Formula, Symmetry, Case, Method, N(E) within ~0.4 eV of E_F [states/eV per atom]
WMoTi2CN, "Pmm2, No. 25", "(2,2) superlattice", DFT-PBE, 0.721